Computed values

Within optB88-vdW//rev-vdW-DF2, the bond scission of adsorbed CHCO that gives CHC* and O* on molybdenum (110) (remark: not checked against measurements) is found to have an energy of reaction with all species adsorbed separately of -1.99 eV. Within optB88-vdW//r2SCAN+rVV10, the reaction Hf(NMe2)4 → C8H23HfN4* + H* (by C-H scission; Hf(NMe2)4 = tetrakis(dimethylamido)hafnium) at a full inhibitor layer of ethanethiol (bound by EtSH → C2H5S* + ½ H2; 6.3 per nm²), less one molecule per cell, on bare Ru(0001) (1.57 nm² cell) (remark: not checked against measurements; a product has no bond to the surface, and might desorb) is found to have an energy change of reaction from isolated reactants to adsorbed products of 0.34 eV. The reaction O-H* + Ru(EtCp)2 → O-Ru(EtCp)* + EtCpH (Ru(EtCp)2 = bis(ethylcyclopentadienyl)ruthenium) at a full inhibitor layer of HCOOH (bound by HCOOH + OH* → CHO2* + H2O; 4.1 per nm²), less one molecule per cell, on amorphous SiO2 with 4.1 OH per nm² (1.45 nm² cell) was studied in rev-vdW-DF2//r2SCAN+rVV10 (remark: not checked against measurements; one patch of a glass that a learned potential made; the slab has a lower form), where its energy change of reaction from isolated reactants to adsorbed products equals 1.42 eV and its overall reaction energy, separated reactants to separated products equals 1.58 eV. Within r2SCAN+rVV10//rev-vdW-DF2, the reaction SiHF3* → SiF3* + H* on Mo/Si-terminated tetragonal MoSi2(110) (remark: not checked against measurements) is found to have an energy of reaction with all species adsorbed separately of -0.03 eV. the reaction RhCl(PF3)2* + H* → Rh(PF3)2* + HCl* on Rh(111) was studied in optB88-vdW//rev-vdW-DF2 (remark: this method puts whole depositions too far uphill), where its energy of reaction with all species adsorbed separately equals 1.39 eV. Within RPBE//r2SCAN+rVV10, the reaction O-H* + O-ZnEt* → (O)2Zn* + C2H6 (later ligand exchange; following O-H* + ZnEt2 → O-ZnEt* + C2H6; the grafted Zn is bonded to one O and one OH of the surface) on hydroxylated (-111) surface of monoclinic HfO2, bearing 2.3 terminal and 2.3 bridging OH groups per square nanometre (slab model with a 1.31 nm² lateral cell) (remark: not checked against measurements) is found to have a ΔE_rxn (separated products) of 0.61 eV, a best-site reaction energy, products separated of 0.51 eV, a reaction energy to the adsorbed products, before desorption of 0.66 eV and a desorption energy of the volatile product of -0.05 eV. the reaction Cu(dmap)2* + O* → Cu(CH3N(CH3)CH2C(CH3)O)(dmap)* + OH* on Cu(111) (dmap: 1-dimethylamino-2-propoxide) was studied in RPBE//rev-vdW-DF2 (remark: this method puts whole depositions too far uphill), where its energy of reaction with all species adsorbed separately equals -0.64 eV. Within optB88-vdW//rev-vdW-DF2, Ir(CH2CHCH2)2* → Ir(CH2CHCH2)(CH2CHCH)* + H* on Al/Ir-terminated IrAl(110) (remark: this method puts whole depositions too far uphill; a bond is so stretched that an adsorbate may be little more than its pieces) is found to have an energy of reaction with all species adsorbed separately of -0.94 eV. Within r2SCAN+rVV10//rev-vdW-DF2, the reaction Ir(EtCp)(chd)* → Ir(chd)* + (EtCp)* on Ir(111) (chd: 1,3-cyclohexadiene) (remark: this method puts whole depositions too far uphill) is found to have an energy of reaction with all species adsorbed separately of -3.12 eV. the reaction Ni(tmeda)Cl2* + H* → Ni(tmeda)Cl* + HCl* on Ni/Si-terminated NiSi(111) (tmeda: tetramethylethylenediamine) was studied in optB88-vdW//rev-vdW-DF2 (remark: this method puts whole depositions too far uphill), where its energy of reaction with all species adsorbed separately equals -0.02 eV. the reaction Ti(CH3CH(CH3)O)3(NH3)* → Ti(CH3CH(CH3)O)2(NH3)* + CH3CH(CH3)O* on N/Ti-terminated TiN(100) was studied in rev-vdW-DF2 (remark: this method puts whole depositions too far uphill), where its energy of reaction with all species adsorbed separately equals 0.95 eV.